DFT results

In3AsS2 in #71
functional: GGA-PBEsol
near-Fermi-level density of states (DOS, window half-width ≈ 0.2 eV): 0.265 states/eV per atom
isotropic shear modulus μ (Hill approximation): 32.45 GPa
Young's modulus (Voigt–Reuss–Hill average): 84.15 GPa
Poisson's ratio from the Hill-averaged bulk and shear moduli: 0.297
aggregate compressional wave velocity V_P: 4.288 km/s
v_t (polycrystal): 2.305 km/s

Al3NiTi2, slab cut parallel to the (10-10) plane, roughly 9 angstroms thick, using the ordered phase's crystallographic axes
functional: GGA-PBEsol
near-Fermi-level density of states (DOS, window half-width ≈ 0.2 eV): 1.046 states/eV per atom
spin polarization near the Fermi level: -2.91 %
largest on-site spin moment: 0.482 μB

NiCuLaGe2 in #129, (100) facet, d_slab = 6.3 Å
functional: r2SCAN+rVV10
near-Fermi-level density of states (DOS, window half-width ≈ 0.2 eV): 0.698 states/eV per atom

CuLuAs2 in #129, (100) facet, d_slab = 7.6 Å
functional: r2SCAN+SOC
near-Fermi-level density of states (DOS, window half-width ≈ 0.2 eV): 0.138 states/eV per atom